Computed values

crystal  symmetry  system  theory  remark  result
GeSi2  P3m1  Ga substituting for Si (next to 3 Ge and 1 Si), 1 in 16  MS2  doubtful: it includes the strain energy of another functional's geometry  substitution energy 0.67 eV
B₂Ga₃InP₆  C2  -  DFT-PBEsol  doubtful  mean electronic relative permittivity 11.57; long-wavelength refractive index (mean over directions) 3.402
AsB₅P₇Sc₃  Pm  -  DFT-PBEsol  -  volume 14.9 Å³/atom
zinc-blende CGe  F-43m  -  DFT-PBEsol  -  elastic Debye temperature 727.4 K
Cd4S2SeTe  R3m  neutral Te vacancy, 32-atom cell, from the pure elements  DFT-PBEsol  -  formation energy 1.87 eV
BiS₄SbSn  R3m  freestanding sheet, 2-layer stack  rev-vdW-DF2  -  mean distance to the nearest neighbour 2.786 Å; height between the outermost atoms 22.67 Å; mean spacing of the layers 12.66 Å
BGaSb₂  R3m  Ge replacing Sb (next to 1 B and 3 Ga), x_Ge = 25%  DFT-r2SCAN  -  density of states within about 0.4 eV of the Fermi level 0.173 states/eV per atom
CuO₂Sn  P4mm  -  MACE-MPA-0 (machine-learned potential)  doubtful: it includes the strain energy of another functional's geometry  formation energy -0.95 eV/atom
CGeSi₂  P3m1  B replacing C, sublattice concentration 1/9  RPBE  doubtful: it includes the strain energy of another functional's geometry  substitution energy -1.60 eV
B20 MnSi  P2₁3  (001)-oriented surface, t_film = 4.5 Å  WC  -  work function 4.45 eV
Na2FeO4  Cmcm  neutral Na vacancy (6-fold site), 28-atom cell  DFT-r2SCAN  -  net spin moment of the cell 7 μB; largest spin moment on one atom 1.212 μB
InSb₃Te₆  -  Cl replacing Te (site 5 of 6) in a sheet, sublattice concentration 1/12  DFT-PBEsol  -  substitution energy -0.62 eV
ReSTe  F-43m  (001)-oriented surface, t_film = 10.2 Å  DFT-HSE06  doubtful: the k-mesh, or the interpolation on it, may be too coarse  work function 4.75 eV
PtSn4-type IrSn₄  -  (001)-oriented surface, t_film = 9.5 Å  DFT-PBEsol  doubtful  density of states within about 0.2 eV of the Fermi level 0.666 states/eV per atom
GeO₈SiZr₂  I-4  Ta replacing Zr (site 2 of 2), sublattice concentration 1/4  DFT-r2SCAN  -  net spin moment of the cell 1 μB; largest spin moment on one atom 0.742 μB
Ga₂SiTe  P3m1  -  DFT-PBE  -  lattice constant a 4.200 Å; lattice constant c 7.031 Å; density 4.563 g/cm³; mean distance to the nearest neighbour 2.520 Å; shortest distance between two atoms 2.435 Å